First-principles data

We ran HSE06 on K2Fr4I3Cl3 [P-3m1] and found that its formation energy referenced to the P-3m1 phases of Fr2KI3 and Fr2KCl3 is 13.66 meV per atom.

We ran HSE06 on Fr4K2I5Cl [P-3m1] and found that its formation energy referenced to the P-3m1 phases of Fr2KI3 and Fr2KCl3 is 13.13 meV per atom.